First-principles data

Within RPA+ on HSE06's orbitals, Ga-vacancy-assisted migration of Ga-site Y in GaAs (q = -3) (remark: this method missed its lab check) is found to have a migration energy for three-dimensional diffusion of 2.35 eV.